According to DFT (r2SCAN), a (110) film of Hf3SiN (about 10 Å thick (on the ordered crystal's own axes)) has a density of states N(E) averaged over approximately EF ± 0.2 eV of 0.609 states/eV per atom. At the r²SCAN+D3(BJ)-ATM level, an ultrathin sheet of OsOF3 (Cmcm, no. 63) (number of layers: 2) (remark: doubtful) shows a density of states N(E) averaged over approximately EF ± 0.2 eV of 0.143 states/eV per atom.